DFT results

| Crystal | System | Method | Remark | Electron affinity χ [eV] |
|---|---|---|---|---|
| Pb2SSe | sheet, +2% uniaxial strain along a shortest lattice vector | DFT (PBEsol) | doubtful | 3.32 |